Calculated properties

- Ni4AuZn3 in Pmma: r2SCAN+rVV10 D(E) averaged from about 0.4 eV below to about 0.4 eV above EF 0.573 states/eV per atom
- Co2Ni3Si10 in I4/mmm, Sb on the Si site (site 3 of 3), doped with 10% antimony: HSE06 D(E) averaged from about 0.4 eV below to about 0.4 eV above EF 0.234 states/eV per atom
- ScZrRuGa in P4mm, Ti on the Sc site, 1 out of 8: HSE06 D(E) averaged from about 0.4 eV below to about 0.4 eV above EF 0.278 states/eV per atom
- Zr7TiN8 in P4/mmm, neutral N monovacancy (site 3 of 4), supercell of 32 atoms: r²SCAN D(E) averaged from about 0.4 eV below to about 0.4 eV above EF 0.364 states/eV per atom